Calculated properties

compound; symmetry; case; theory; result
NbWCN; P3m1; (11-20) slab, 4.4 Å thick film; r2SCAN; "average nearest-neighbor distance ⟨d_NN⟩ 2.076 Å; film thickness t from the outermost nuclear positions 2.858 Å; shortest interatomic contact 2.016 Å"
Cs2GeCl6; -; (111) slab, t ≈ 11 Å, outermost Cs atoms replaced with Li; LDA; "average nearest-neighbor distance ⟨d_NN⟩ 2.426 Å; thickness d from the bottommost to the topmost atom 8.364 Å; distance from a substituent to the closest unsubstituted atom of the slab 2.386 Å"
Mo; Im-3m; (001) surface, 7.9 Å film; PBE; "average nearest-neighbor distance ⟨d_NN⟩ 2.662 Å; film thickness t from the outermost nuclear positions 6.024 Å; shortest interatomic contact 2.638 Å"
PdTe2; Pa-3; (001) slab, 13.5 Å thick film; PBE; "average nearest-neighbor distance ⟨d_NN⟩ 2.738 Å; film thickness t from the outermost nuclear positions 11.90 Å; shortest interatomic contact 2.725 Å"
PtAuSn8; -; (010) slab, ≈12-Å-thick layer with the outermost Sn substituted by Pb, indices in the ordered crystal's lattice basis; PBE; "average nearest-neighbor distance ⟨d_NN⟩ 2.846 Å; thickness d from the bottommost to the topmost atom 9.043 Å; distance from a substituent to the closest unsubstituted atom of the slab 2.980 Å"
HfTiGe2Si2; F222; (110) slab, 8.6 Å thick film; PBEsol; "average nearest-neighbor distance ⟨d_NN⟩ 2.551 Å; film thickness t from the outermost nuclear positions 7.840 Å; shortest interatomic contact 2.431 Å"
ordered NiGe0.5Si0.5; P21/m; (001) slab, 17.0 Å thick film; PBEsol; "average nearest-neighbor distance ⟨d_NN⟩ 2.288 Å; film thickness t from the outermost nuclear positions 15.89 Å; shortest interatomic contact 2.250 Å"
hcp La; P63/mmc; (0001) surface, 12.1 Å film; PBE; "average nearest-neighbor distance ⟨d_NN⟩ 3.606 Å; film thickness t from the outermost nuclear positions 8.985 Å; shortest interatomic contact 3.606 Å"